formula  symmetry  theory  remark  enthalpy of formation [eV atom⁻¹]
LiIBr2  P6_3/mmc, hexagonal  SevenNet-l3i5 (machine-learned potential)  -  -0.9
CuIr2Ta  I4/mmm, tetragonal  PET-OMat-S (machine-learned potential)  -  -0.4
CuNiAgTa  I-4m2, tetragonal  r2SCAN+rVV10  -  0.2
Mg2Cd3Te5  R3m, rhombohedral  WC  -  -0.5
InAg  Amm2, orthorhombic  SevenNet-l3i5 (machine-learned potential)  -  0.0
TlHCl  I4/mmm, tetragonal  LDA  -  -0.7
Cd3STe2  Cmc2_1, orthorhombic  PET-OMAD-S (machine-learned potential)  -  -0.5
Zn6STe5  C222, orthorhombic  r2SCAN-L  doubtful: it includes the strain energy of another functional's geometry  -0.6
AuAgS4  P2/c  PBEsol  -  -0.1
AlGaScN3  Imm2, orthorhombic  SCAN+rVV10  -  -1.3
PbCa3Te2Br4  Pm, monoclinic  LDA  doubtful: it includes the strain energy of another functional's geometry  -1.8
Ga2LiSc  R-3m, rhombohedral  HSE06  doubtful: it includes the strain energy of another functional's geometry  -0.5
HfTiRuPtSb2  Cc  LDA  doubtful: it includes the strain energy of another functional's geometry  -0.8
GaHg2CuTe2S2  P1, triclinic  HSE06  -  -0.4
ScGeSbSe4  R3m  r2SCAN+rVV10  -  -0.8
ZnCdCs2F6  Fm-3m, cubic  PET-MAD-S 1.6 (machine-learned potential)  -  -2.8
Ru2GaV  P4/mmm, tetragonal  SevenNet-l3i5 (machine-learned potential)  -  -0.3
HgBeSi2P4  I-4, tetragonal  LDA  doubtful: it includes the strain energy of another functional's geometry  -0.2
Nb7Cr  Cmmm  SevenNet-0 (machine-learned potential)  -  0.1
IrLi3O4  Cmmm, orthorhombic  PBEsol  not the ground state  -1.5
Cd2Zn3Te5  I-4m2  AM05  -  -0.3
Cu2YLaO4  P-3m1, trigonal  BLYP  -  -2.6
GeSi5  Imm2, orthorhombic  PET-OMAD-S (machine-learned potential)  -  0.0
TaRhPt  P63/mmc  revTPSS  -  -0.6